{"formula": "baddeleyite (ZrO2)", "case": "complex of C at the O position and Hf at the Zr position (C_O–Hf_Zr), charge +1, spin 1/2, on the O site with 3 Zr at a mean 2.09 Å, about C1 symmetry, nucleus: Zr with 7 O at 2.04 to 2.29 Å, 3.15 Å from the atom with the most spin", "xc": "DD-PBE0 on HSE06 geometries", "quadrupole coupling eQVzz/h of ⁹¹Zr [MHz]": -27.5, "net spin on the atom (in its Voronoi cell) [electrons]": 0.013}